Calculated properties

Task: estimate the r2SCAN result for Co₆Y₁₂Ge (Im3̄).
Answer: principal EFG component Vzz at the Ge site 0.00 ×10²¹ V/m²

Task: estimate the r2SCAN result for PdRhRu (P4/nmm).
Answer: principal EFG component Vzz at the Ru site -1.32 ×10²¹ V/m², ηQ(Ru) 0.00, Ru NQCC (absolute value) 14.7 MHz, position of the highest-frequency peak in the ruthenium NQR spectrum 4.40 MHz, principal EFG component Vzz at the Rh site 0.62 ×10²¹ V/m² and ηQ(Rh) 0.00

Task: estimate the r2SCAN result for Sn₃In₃U₂ (Pmmm).
Answer: ωp 4.90 eV, vF,rms 6.44 ×10⁵ m/s, ρ0λ product 14.5 ×10⁻¹⁶ Ω m², lowest Drude plasma frequency 4.69 eV, plasma frequency along the direction where it is highest 5.00 eV and product of bulk resistivity and mean free path (ρ0λ) along the optimal axis 13.7 ×10⁻¹⁶ Ω m²

Q: What does r2SCAN give for Bi₂Pd₄Hf₃Sb₂ (I4̄2m)?
A: The first-order pressure coefficient of the electronic gap is 18.3 meV/GPa, the calculated derivative of the band gap with respect to ln V is -1.98 eV, the calculated direct band gap deformation potential ∂Eg,dir/∂ln V is -1.78 eV and the B is 109 GPa.

Q: What does r2SCAN give for Ti4Nb2Mn (C2/m)?
A: The principal EFG component Vzz at the Nb site is 4.59 ×10²¹ V/m², the ηQ(Nb) is 0.12, the Nb NQCC (absolute value) is 35.5 MHz, the position of the highest-frequency peak in the niobium NQR spectrum is 5.91 MHz, the principal EFG component Vzz at the Mn site is 1.24 ×10²¹ V/m² and the ηQ(Mn) is 0.60.

Task: estimate the r2SCAN result for Gd2OSeF2 (P63/m).
Answer: electron effective mass for density of states calculations 27 m_e, Nc at room temperature 3.5e+21 per cm³, spacing of the two lowest conduction bands in the spin channel of the CBM 0.00 eV, hole effective mass 2.1 m_e, density of states effective mass of holes 5.0 m_e and effective density of states in the valence band at room temperature 2.8e+20 per cm³

Q: What does r²SCAN+rVV10 give for Cd₂SeS (I4̄2d)?
A: The shear modulus of elasticity is 15.2 GPa, the elastic modulus (E) is 42.1 GPa, the Poisson's ratio is 0.38, the mass per unit volume is 5.23 g/cm^3, the B is 58.4 GPa and the universal anisotropy is 1.4.

Task: estimate the r²SCAN+U result for MgCoCm2O6 (P21/c).
Answer: separation of the two highest valence bands in the VBM spin channel 0.00 eV